DFT results

With DFT-r2SCAN, we obtain for LaCuAl (C2/m) a shortest Cu–Al bond length of 2.50 Å and a shortest La–Cu bond length of 2.86 Å.
With DFT-r2SCAN, we obtain for La3Rh4Sn4 (Immm) a shortest Rh–Sn bond length of 2.71 Å and a shortest La–Rh bond length of 3.07 Å.
With DFT-r2SCAN, we obtain for In6Sn2Bi (C2/c) a closest In–In contact distance of 2.98 Å, a shortest In–Sn bond length of 3.04 Å and a shortest In–Bi bond length of 3.15 Å.
With DFT-r2SCAN, we obtain for PuFeH5 (Immm) a shortest Fe–H bond length of 1.58 Å and a shortest Pu–H bond length of 2.34 Å.
With r2SCAN+rVV10, we obtain for K3CePr2Se6 (C2/m) a shortest Ce–Se bond length of 2.99 Å, a shortest Pr–Se bond length of 3.00 Å and a shortest K–Se bond length of 3.31 Å.
Calculations on La7Rh5 (C2/m) with DFT-r2SCAN yield a shortest La–Rh bond length of 2.85 Å.
Calculations on YSn (Pnma) with DFT-r2SCAN yield a closest Sn–Sn contact distance of 2.97 Å and a shortest Y–Sn bond length of 3.09 Å.
Calculations on TiTa8Nb2 (C2/m) with DFT-r2SCAN yield a closest Nb–Nb contact distance of 2.83 Å, a closest Ta–Ta contact distance of 2.84 Å, a shortest Ta–Nb bond length of 2.85 Å and a shortest Ti–Ta bond length of 2.86 Å.
Calculations on Na4PuO4(OH)3·2H2O (P-1) with r2SCAN+U yield a shortest O–H bond length of 0.97 Å, a shortest Pu–O bond length of 1.87 Å and a shortest Na–O bond length of 2.31 Å.
With r2SCAN+rVV10, we obtain for FrSnBr3 (Pm-3m) a shortest Sn–Br bond length of 2.89 Å and a shortest Fr–Br bond length of 4.09 Å.
With DFT-r2SCAN, we obtain for Zr6MnSb2 (P-62m) a shortest Zr–Mn bond length of 2.66 Å and a shortest Zr–Sb bond length of 3.00 Å.
Calculations on Be(NO3)2·4H2O (I-42d) with r2SCAN+rVV10 yield a shortest H–O bond length of 0.98 Å, a shortest N–O bond length of 1.24 Å and a shortest Be–O bond length of 1.61 Å.